At the PBEsol level, HfNbGe2 (R-3m) shows an elastic stiffness constant C13 of 121.2 GPa, an elastic stiffness constant C33 of 179.5 GPa, an elastic stiffness constant C44 of 110.5 GPa, a directionally averaged bare plasma frequency of 3.939 eV, an intraband plasma frequency ω_p (E ∥ ab) of 4.124 eV and a c-axis Drude plasma frequency of 3.542 eV.